rhombohedral LiAgH2 (R-3m) | PW91 | effective mass of electrons 0.15 mₑ
HfFeSb (Pmc21) | PBE | ΔHf -0.3 eV/atom
hexagonal InSc3N4 (P-6m2), [11-20]–[0001] shear strain: +1.5% | PBE | average nearest-neighbor distance 2.161 Å | minimum first-shell distance around N 2.161 Å | maximum distance from N to its first-shell neighbors 2.406 Å
wurtzite CdSe (P63mc) | r2SCAN | effective mass of electrons 0.10 mₑ; vs observed: electron mass 0.13 m_e (at Γ)
monoclinic Li3Fe2F7 (C2/c) | PBE+U | a 10.68 Å | cell length b 5.158 Å | c 10.12 Å | conventional unit-cell parameter β 101.0 degrees
tetragonal Ba2SnPbO6 (P4/mmm), pressure: 10 GPa | PBE+D3 (remark: doubtful: the gap is so narrow that the bands may be crossed or inverted) | calculated minimum direct band gap 0.540 eV
rhombohedral Ag3SBr (R3) | PBEsol | Hill shear modulus 13.46 GPa | E_Hill 37.49 GPa | second-order elastic constant C11 85.91 GPa | second-order elastic constant C12 57.86 GPa | second-order elastic constant C13 43.76 GPa
orthorhombic CuGaO2 (Cmc21), under biaxial strain of +0.5% in the (001) plane | rev-vdW-DF2 (remark: doubtful) | DOS within ~0.2 eV of EF 0.128 states/eV per atom
tetragonal NaLiGa2Te4 (I-42m) | PET-MAD-S 1.6 (machine-learned potential) | energy relative to the I-4 ordering 34.44 meV/atom
trigonal Cd4Zn2S3Se3 (P3m1) | PET-OMat-S (machine-learned potential) | second-order elastic constant C44 16.29 GPa | VRH Poisson's ratio 0.338 | longitudinal sound velocity vl (polycrystalline) 3.942 km s⁻¹ | transverse wave speed cT in a polycrystalline solid 1.951 km s⁻¹ | Debye temperature from elastic constants 220.3 K
tetragonal RbMgInP2 (P-4m2) | PBE | ΔHf -0.5 eV/atom
rhombohedral GaBP2 (R3m) | PBE | calculated E_gap 0.5 eV